compound & symmetry & case & functional & remark & result \\
\hline
Ru5CrSi4 & P4/mmm, No. 123 & (110) face, 8.2 Å film & PBEsol & not the ground state & surface energy σ 2.14 J/m^2 \\
wurtzite InAs & - & tantalum substituting for indium, 4.17% Ta & r²SCAN & - & lattice parameter a 4.308 angstrom; unit cell dimension c 7.085 angstrom; ⟨d⟩ from the doped site to its 4 NNs 2.539 angstrom; volume change per atom -0.059 % \\
Ag2ZnSiO4 & Pc & Rh substituting for Zn, 1 in 4 & PBEsol & - & ΔE_sub 4.22 eV \\
LaY4LuO9 & Cm & N substituting for O (next to 2 La and 3 Y), 1 in 27 & r²SCAN & doubtful: the result may have an error that comes from the set-up or the analysis & ⟨d⟩ from the doped site to its 5 NNs 2.557 angstrom \\
Ga2MnV3C2 & P3m1, No. 156 & neutral hydrogen in an interstitial position, 32-atom cell & r²SCAN & doubtful & net spin magnetic moment per cell 11.19 μ_B \\
ScAlN2 & Pm & neutral Al vacancy (site 4 of 4), 32-atom cell, from the pure elements & WC & doubtful: it includes the strain energy of another functional's geometry & formation enthalpy 8.53 eV \\
AgCsCl2 & Cmcm, No. 63 & - & LDA & - & calculated minimum direct band gap 2.425 eV \\
K3H2GeNO3 & P-1, No. 2 & gallium substituting for germanium, 1 in 4 & r2SCANh & - & calculated largest E_g near the Fermi energy 2.671 eV; calculated energy of the lowest unoccupied state relative to the highest occupied state 1.823 eV; net spin magnetic moment per cell 1 μ_B; maximum spin magnetic moment on a single atom 0.479 μ_B \\
TaTe5 & Cmcm & sheet, 1 layer & HSE06+D3(BJ) & doubtful: it includes the strain energy of another functional's geometry & formation enthalpy 0.01 eV per atom \\
Hf4TiCN4 & I4/m & neutral Hf vacancy, 30-atom cell & r²SCAN & - & density of states within about 0.4 eV of the Fermi energy 0.241 states/eV per atom \\
RhCu5 & C2/m & - & PBEsol & - & cell volume per atom 11.8 Å3/atom \\
BiSnCu2 & P-3m1, No. 164 & (10-10) face, 3.7 Å film & r²SCAN & - & nearest-neighbor distance averaged over all atoms 2.605 angstrom; film thickness (nucleus to nucleus) 2.157 angstrom; shortest interatomic contact 2.534 angstrom \\
Mo2W2V7 & C2/m, No. 12 & (001) face, 17.1 Å film & r²SCAN & - & nearest-neighbor distance averaged over all atoms 2.524 angstrom; film thickness (nucleus to nucleus) 15.97 angstrom; shortest interatomic contact 2.300 angstrom \\
In2Al3P4Sb & Cm & - & HSE06 & - & calculated largest E_g near the Fermi energy 1.767 eV; calculated energy of the lowest unoccupied state relative to the highest occupied state 1.767 eV \\
ordered HfS1.5Te0.5 & C2/m, No. 12 & isolated sheet, 4 layers & r²SCAN & - & E_vac − E_VBM 5.15 eV \\
Al2CuNi2 & P3m1, No. 156 & - & SevenNet-l3i5 (machine-learned potential) & - & incompressibility 143 GPa \\
Nb2Rh5Pt5 & C2/m & (100) surface, 10.4 Å film & HSE06 & - & density of states within about 0.2 eV of the Fermi energy 0.738 states/eV per atom \\
Ga4In2As3Sb3 & P31m, No. 157 & tin substituting for arsenic, 1 in 9 & LDA & doubtful: it includes the strain energy of another functional's geometry & ΔE_sub 1.04 eV \\
InBiO3 & R3c, No. 161 & (11-20) face, 8.8 Å film & r²SCAN & - & CBM depth below vacuum 3.53 eV \\
ScTe & P6_3/mmc, No. 194 & manganese substituting for scandium, 1 in 16 & r2SCAN+rVV10 & - & density of states within about 0.4 eV of the Fermi energy 0.626 states/eV per atom; spin polarization near the Fermi level -1.36 %; net spin magnetic moment per cell 4.558 μ_B; maximum spin magnetic moment on a single atom 4.305 μ_B \\
AuLaSrGe & F-43m, No. 216 & (110) face, 7.9 Å film & HISS+SOC & - & calculated electronic band gap 0.00 eV \\
Mg4In4Ga & Cm & - & r²SCAN & - & cell volume per atom 22.6 Å3/atom \\
Ni9VSc2 & P4/mmm, No. 123 & tungsten substituting for vanadium, 1 in 4 & r²SCAN & - & lattice parameter a 3.621 angstrom; unit cell dimension c 10.89 angstrom; ⟨d⟩ from the doped site to its 12 NNs 2.511 angstrom; volume change per atom 0.584 % \\
MnCuSrTe3 & P2_1/m, No. 11 & (001) face, 9.0 Å film & optPBE-vdW & - & density of states within about 0.2 eV of the Fermi energy 0.473 states/eV per atom; spin polarization near the Fermi level 81.84 %; maximum spin magnetic moment on a single atom 3.929 μ_B \\
La2BiO2 & I4/mmm & Ti substituting for La, 1 in 10 & r2SCAN+SOC & doubtful: it includes the strain energy of another functional's geometry & ΔE_sub 2.57 eV \\
Ni2ZrSi2 & P4/nmm, No. 129 & - & HSE06 & - & calculated electronic band gap 0.00 eV \\
CoRu2Sc3 & P4/mmm, No. 123 & (110) face, 8.9 Å film & PBEsol & - & work function Φ 4.07 eV \\
NiTaGe & Pnma, No. 62 & (010) face, 3.7 Å film & SG4 & - & density of states within about 0.2 eV of the Fermi energy 0.973 states/eV per atom \\
ZnTaTiC & R3m, No. 160 & (11-20) face, 9.2 Å film & r2SCAN+SOC & - & work function Φ 3.25 eV \\
AlCu6Y2 & P-3m1, No. 164 & (10-10) face, 13.9 Å film & r2SCAN+SOC & doubtful: it includes the strain energy of another functional's geometry & surface energy σ 1.35 J/m^2 \\
Sc4CP2 & Pbam & (100) surface, 12.9 Å film & PBEsol & - & density of states within about 0.2 eV of the Fermi energy 0.856 states/eV per atom \\
Mg4Bi3 & I-43d & - & LDA & - & density of states within about 0.4 eV of the Fermi energy 0.503 states/eV per atom \\